DFT results

HISS gives the (10-11) surface of BaFe2H6 in P6/mmm (6.2 Å film) a magnetic moment of 0.64 μ_B/atom. r2SCAN+D3(BJ) predicts that the point defect Se_S (site 2 of 2) in orthorhombic MgCd₂S₃ (magnesium cadmium sulfide) in Immm, #71 (1 in 15) has an energy of substitution of 0.43 eV. GGA-PBEsol predicts that the orthorhombic intermetallic Pt₅NiCu₆ (001) surface in Immm, #71 (5.7 Å film) has a surface energy of 2.07 J m-2. GGA-PBEsol predicts that the point defect Vac_Te[0] (site 7 of 9) in a sheet of Hf₄STe₉Zr (30-atom cell, from the pure elements) has a formation energy E_f of 2.57 eV. r²SCAN predicts that the point defect Vac_Au[0] in hexagonal intermetallic LaAuBi in P6₃/mmc, #194 (36-atom cell, from the pure elements) has a formation energy E_f of 0.81 eV. r²SCAN gives the point defect Ta_Hf (site 1 of 2) in monoclinic Sr₃CaHf₄O₁₂ (strontium calcium hafnium oxide) in Pm, #6 (1 in 8) a net spin magnetic moment per cell of 1 μB and a largest local magnetic moment (spin contribution) of 0.404 μB. GGA-PBEsol predicts that monoclinic strontium dialuminate (SrAl₄O₇) in C2/c, #15 has a calculated maximum gap around the Fermi energy of 3.810 eV and a calculated occupied-unoccupied gap of 3.810 eV. In experiments on SrAl4O7 (C2/c), the optical gap is 5.11 eV (powder, doped with 15% Dy3+, combustion synthesis, UV absorption). rev-vdW-DF2 gives tetragonal intermetallic Mg₃Pd₄Al in I4/mmm, #139 a density of states within about 0.4 eV of the Fermi energy of 0.381 states/eV per atom. r2SCAN+D3(BJ) predicts that a neutral Se vacancy (site 1 of 8) in Zr2SnPtSe8 in P3m1 (36-atom cell, from the pure elements) has a formation energy E_f of 3.54 eV. r2SCAN+D3(BJ) predicts that rhombohedral La₅NS₄ in R3̄m, #166 has a density of states within about 0.2 eV of the Fermi energy of 0.466 states/eV per atom. GGA-PBEsol gives rhombohedral Ca₂LuO₆Sb in R3̄, #148 a ΘD (elastic) of 505.6 K. HSE12s gives tetragonal La₄PS₃ in I4/mmm, #139 a density of states within about 0.4 eV of the Fermi energy of 0.373 states/eV per atom. r2SCAN+rVV10 predicts that tetragonal intermetallic MgZr₃Ti₂ in P4/mmm, #123 has a density of states within about 0.4 eV of the Fermi energy of 1.024 states/eV per atom. MS1 predicts that Sc2CoAl8 in P4/mmm has a density of states within about 0.4 eV of the Fermi energy of 0.314 states/eV per atom. GGA-PBEsol predicts that tetragonal Mg₂LaSnGe (magnesium lanthanum tin germanide) in I4mm, #107 has a lowest optical phonon frequency at Γ (imaginary shown as negative) of 78.20 cm⁻¹. r2SCAN+D4 predicts that the point defect Vac_La[0] in orthorhombic BaLaNO in Pmc2₁, #26 (32-atom cell) has a net spin magnetic moment per cell of 3 μB and a largest local magnetic moment (spin contribution) of 0.645 μB. LDA gives Bi12O6GeS11 in Cmm2 (remark: doubtful: the moment doesn't fit the electron count, so bands are partly filled on this k-mesh) a largest local magnetic moment (spin contribution) of 0.889 μB. vdW-DF gives the point defect Ge_In (next to 4 As) in triclinic As₅Ga₅In₂P₂ in P1, #1 (1 in 4) (remark: doubtful: it includes the strain energy of another functional's geometry) an energy of substitution of 0.84 eV. HSE predicts that hexagonal intermetallic SrAg₃Al₂ in P6/mmm, #191 has a heat of formation of -0.22 eV per atom. r²SCAN gives the point defect P_N (next to 3 Hf and 3 Mo) in trigonal HfZr₂MoN₄ (hafnium zirconium molybdenum nitride) in P3m1, #156 (1 in 16) (remark: doubtful: two programs disagree under PBEsol) an energy of substitution of 1.49 eV. HSE predicts that the point defect Nb_Ti in cubic intermetallic TiTaWAl in F4̄3m, #216 (1 in 8) has an energy of substitution of 0.74 eV. r²SCAN gives a neutral In-on-Bi antisite (site 2 of 2) in In12SnBi3 in P4/mmm (32-atom cell, from the pure elements) (remark: doubtful: it includes the strain energy of another functional's geometry) a formation energy E_f of -0.27 eV. HSE predicts that the orthorhombic ClO₃SeTm (010) surface in Pnma, #62 (6.9 Å film) has a VBM depth below vacuum of 8.19 eV. r²SCAN gives CsKNa2Mg4Bi4 in I4mm a calculated band gap of 0.64 eV.